According to HSE06, Co at the Ti position (Co$_{Ti}$) in anatase titanium dioxide (space group I4$_{1}$/amd) (charge +1, spin 1, about Cs symmetry, nucleus: Ti with 6 O at 1.94 to 2.00 Å, 3.01 Å from the atom with the most spin) (remark: hardly checked against measurements for such a metal; a lower, rearranged state exists) has a smallest-magnitude principal value of the ⁴⁷Ti hyperfine tensor of -1.19 MHz, an intermediate-magnitude principal value of the ⁴⁷Ti hyperfine tensor of -1.30 MHz, a principal value of A(⁴⁷Ti) with the largest magnitude of -1.80 MHz and a core-polarization (CP) term of the ⁴⁷Ti contact hyperfine interaction of 0.01 MHz.